DFT results

Compound	Symmetry	System	Functional	Remark	Result
SSb2Se2	R3m, no. 160	conduction electrons	HSE06 + spin-orbit coupling	-	Seebeck coefficient (1e+18 cm⁻³ doping, 900 K) -161 μV/K; Seebeck coefficient (1e+19 cm⁻³ doping, 900 K) -294 μV/K; Seebeck coefficient (1e+20 cm⁻³ doping, 900 K) -154 μV/K
PRuS	P21/c, no. 14	free holes	r2SCAN + spin-orbit coupling	The undoped crystal's own electrons and holes change the coefficient by 10 μV/K or more up to 10¹⁸ per cm³ at 600 K and up to 10¹⁹ at 900 K, and the second set's often at heavier doping and lower temperature too. Those values hang on the gap, and on giving electrons and holes the same relaxation time. r2SCAN usually makes a gap too narrow. HSE06 gives these bands a gap of 1.23 eV	Seebeck coefficient (1e+18 cm⁻³ doping, 900 K) 131 μV/K; Seebeck coefficient (1e+19 cm⁻³ doping, 900 K) 376 μV/K; Seebeck coefficient (1e+20 cm⁻³ doping, 900 K) 340 μV/K; Seebeck coefficient (1e+21 cm⁻³ doping, 900 K) 174 μV/K